Computed values

Within Stillinger-Weber (force field), monoclinic Cd3ZnSe2S2 in #6 is found to have an energy of mixing from Zn2SeS and Cd2SeS in the Pmn21 structure of 15.49 meV/atom.